Calculated properties

Crystal, Case, Functional, Remark, Result
"V_O defect in amorphous In-Ga oxide, In/Ga = 1/1", model 1 (180 atoms/cell), HSE06 (relaxed in HSE06) + transition-state theory with r2SCAN prefactors, a learned potential made the glass; not checked against measurements, "log₁₀(D / cm² s⁻¹) at 100 °C for EF = E_CBM, including trapping at q = 0 -21.0; log₁₀(D / cm² s⁻¹) at 200 °C for EF = E_CBM, including trapping at q = 0 -16.9"
H interstitial in low-density amorphous InGaZnO₄ (4.75 g/cm³), model 7 (168 atoms/cell), r2SCAN + transition-state theory, "a learned potential made the glass; the activation energy is too high, to judge by measurements", "log₁₀(D / cm² s⁻¹) at 100 °C for EF = E_CBM, including trapping at q = -1 -18.3; log₁₀(D / cm² s⁻¹) at 200 °C for EF = E_CBM, including trapping at q = -1 -14.9; log₁₀(D / cm² s⁻¹) at 300 °C for EF = E_CBM, including trapping at q = -1 -12.6; log₁₀(D / cm² s⁻¹) at 400 °C for EF = E_CBM, including trapping at q = -1 -11.1"
V_O in a-In-Ga-Zn-O (In:Ga:Zn = 10:1:1), model 1 (177 atoms/cell), DD-PBE0 + transition-state theory with r2SCAN prefactors, a learned potential made the glass; not checked against measurements; a lower path may be missing, "log10 of the defect diffusivity in cm²/s, charge +2, 100 °C -24.2; log10 of the defect diffusivity in cm²/s, charge +2, 200 °C -19.1; log10 of the defect diffusivity in cm²/s, charge +2, 300 °C -15.8; log10 of the defect diffusivity in cm²/s, charge +2, 400 °C -13.5"
interstitial H in amorphous In-Ga-Zn-O with an In:Ga:Zn atomic ratio of 4:1:1, model 3 (174 atoms/cell), r2SCAN + transition-state theory, "a learned potential made the glass; the activation energy is too high, to judge by measurements", "log10 of the defect diffusivity in cm²/s, charge +1, 100 °C -17.7; log10 of the defect diffusivity in cm²/s, charge +1, 200 °C -14.3; log10 of the defect diffusivity in cm²/s, charge +1, 300 °C -12.2; log10 of the defect diffusivity in cm²/s, charge +1, 400 °C -10.7"
interstitial hydrogen in amorphous tin zinc oxide (Sn:Zn = 1:2), model 6 (154 atoms/cell), HSE06 + transition-state theory with r2SCAN prefactors, "a learned potential made the glass; the activation energy is too high, to judge by measurements on In-Ga-Zn oxides", "log10 of the defect diffusivity in cm²/s, charge +1, 100 °C -16.9; log10 of the defect diffusivity in cm²/s, charge +1, 200 °C -13.4; log10 of the defect diffusivity in cm²/s, charge +1, 300 °C -11.3; log10 of the defect diffusivity in cm²/s, charge +1, 400 °C -9.8"
interstitial hydrogen in amorphous indium titanium oxide (In:Ti = 5:1), model 6 (155 atoms/cell), HSE06 + transition-state theory with r2SCAN prefactors, "a learned potential made the glass; the activation energy is too high, to judge by measurements on In-Ga-Zn oxides", "log10 of the defect diffusivity in cm²/s, charge +1, 100 °C -18.8; log10 of the defect diffusivity in cm²/s, charge +1, 200 °C -14.9; log10 of the defect diffusivity in cm²/s, charge +1, 300 °C -12.5; log10 of the defect diffusivity in cm²/s, charge +1, 400 °C -10.8"
interstitial H in amorphous In-Ga-Zn-O with an In:Ga:Zn atomic ratio of 5:1:3, averaged over samples, r2SCAN + transition-state theory, "a learned potential made the glass; the activation energy is too high, to judge by measurements", "log10 of the defect diffusivity in cm²/s, charge +1, 100 °C -18.8; log10 of the defect diffusivity in cm²/s, charge +1, 200 °C -15.1; log10 of the defect diffusivity in cm²/s, charge +1, 300 °C -12.7"